Crystal & Symmetry & System & Method & Remark & Result \\
\hline
Ge3Si2 & R-3m & +3% biaxial strain in the (0001) plane & Tersoff (force field) & - & E$_{strain}$ 22.57 meV/atom; direction-averaged in-plane stress σ$_{ip}$ (positive for tension) 5.338 GPa \\
TiSe3 & P21/m & +3.6% shear strain between [010] and [100] & r2SCAN+rVV10 & - & E$_{strain}$ 2.328 meV/atom; τ 0.956 GPa \\
SnCrO$_{2}$ & P6$_{3}$/mmc & -0.75% (11-20) biaxial strain & PET-OMat-S (machine-learned potential) & - & E$_{strain}$ 1.340 meV/atom; direction-averaged in-plane stress σ$_{ip}$ (positive for tension) -2.185 GPa \\
ordered Mg$_{0.4}$Cd$_{0.6}$Te & I-4m2 & under uniaxial strain of +2.4% in the [100] direction & PET-OMat-S (machine-learned potential) & - & E$_{strain}$ 2.359 meV/atom; uniaxial tensile stress (negative in compression) 0.884 GPa \\
ordered Ge$_{0.25}$Si$_{0.75}$ & R-3 & +0.5% (0001) biaxial strain & Tersoff (force field) & - & E$_{strain}$ 0.428 meV/atom; direction-averaged in-plane stress σ$_{ip}$ (positive for tension) 0.741 GPa \\
cristobalite-type BAsO$_{4}$ & - & -1.2% (110) biaxial strain & PET-MAD-S 1.6 (machine-learned potential) & - & E$_{strain}$ 1.369 meV/atom; direction-averaged in-plane stress σ$_{ip}$ (positive for tension) -1.627 GPa \\
A15 Nb$_{3}$Ge & Pm-3n & uniaxial ε_[001] = +3%, ε$_{⊥}$ = 0 & OFR2 & doubtful & E$_{strain}$ 8.182 meV/atom \\
AlZnRh$_{2}$ & Fm-3m & uniaxial ε_[001] = +2%, ε$_{⊥}$ = 0 & MACE-MPA-0 (machine-learned potential) & - & E$_{strain}$ 4.506 meV/atom; uniaxial tensile stress (negative in compression) 5.099 GPa \\